Calculations on LiZnN (F-43m) (at 15 GPa) with DFT (LDA) (remark: without LO-TO splitting) yield a top zone-centre optical mode of 569 cm^-1.

Calculations on CoAl (Pm-3m) (on the lattice of IrAl) with DFT-r2SCAN (remark: without LO-TO splitting) yield a top zone-centre optical mode of 249 cm^-1.

Calculations on L21 HfPd2Al (at 8 GPa) with DFT (LDA) (remark: without LO-TO splitting) yield a top zone-centre optical mode of 265 cm^-1.

Calculations on TiTaNb2C4 (I-4m2) with PET-OMAD-S (machine-learned potential) (remark: without LO-TO splitting) yield a top zone-centre optical mode of 650 cm^-1.

With DFT-PBEsol, we obtain for CaZn2P2 (P-3m1) (-2% uniaxial strain along [0001]) (remark: without LO-TO splitting) a top zone-centre optical mode of 305 cm^-1.

Experiment gives unstrained C (diamond, Fd-3m) a highest zone-centre phonon of 1332 cm⁻¹ (single crystal, T2g, Raman). Calculations on diamond (C) (+1% biaxial strain in the (001) plane) with DFT-PBEsol (remark: without LO-TO splitting) yield a top zone-centre optical mode of 1290 cm^-1.

Calculations on NbSiC2 (P-4m2) with DFT (LDA) (remark: without LO-TO splitting) yield a top zone-centre optical mode of 709 cm^-1.

With DFT-PBEsol, we obtain for NiCuAl2 (P-6m2) (remark: without LO-TO splitting) a top zone-centre optical mode of 351 cm^-1.

With PET-MAD-S 1.6 (machine-learned potential), we obtain for Zr2As2S (P-3m1) (remark: without LO-TO splitting) a top zone-centre optical mode of 279 cm^-1.

With DFT-PBEsol, we obtain for GaBAsSb (R3m) (+1.6% biaxial strain in the (0001) plane) (remark: without LO-TO splitting) a top zone-centre optical mode of 603 cm^-1.

With PET-MAD-S 1.6 (machine-learned potential), we obtain for AlB2-type MoB2 (at 8 GPa) (remark: without LO-TO splitting) a top zone-centre optical mode of 881 cm^-1.

With MACE-MPA-0 (machine-learned potential), we obtain for WGeSi (I4mm) (remark: without LO-TO splitting) a top zone-centre optical mode of 302 cm^-1.